Formula  Space group  Functional  Net moment [μB/atom]
KVBr4  P-1  r²SCAN+U+rVV10  0.33
PaOBrCl  R3m, No. 160  r²SCAN+rVV10  0.25
RaHgF5  Immm  r2SCAN  0.00
Ca2MnIr4P3  P-4m2, No. 115  r2SCAN  0.00
ordered Zr1.5Ti0.5As  Immm, No. 71  r2SCAN  0.00
Pd9PtAu2  P4/mmm, No. 123  r2SCAN  0.24
La2Al2Ge  Cmcm, No. 63  r2SCAN  0.11
Ce3Ag4Sn4  Immm, No. 71  r2SCAN  0.00
CeCd3  Fm-3m, No. 225  r2SCAN  0.00
CrRu6Ga5  Immm, No. 71  r2SCAN  0.08
Na2PbNpS4  P2/m, No. 10  r2SCAN  0.00
Ca2RhIrZn  Imm2, No. 44  r2SCAN  0.11
Cs2LiYbI6  Fm-3m, No. 225  r²SCAN+rVV10  0.09
GdAu2O4  C2/c, No. 15  r2SCAN  0.00
Ni5Ir  P4/mmm  r2SCAN  0.73
KAc2US6  R3, No. 146  r²SCAN+rVV10  0.10